the CO⁺ + FeH2(CO)3 + 2e⁻ fragmentation channel of gas-phase FeH2(CO)4 under electron impact was studied in B2GP-PLYP-D3(BJ)//ωB97X-D3(BJ) (remark: not checked against measurements), where its minimum energy thermochemically required for the reaction at 0 K equals 16.52 eV.